crystal & symmetry & method & calculated minimum direct band gap [eV] \\
\hline
Hg2ZnSe3 & C2 & GGA-PBE & 1.045 \\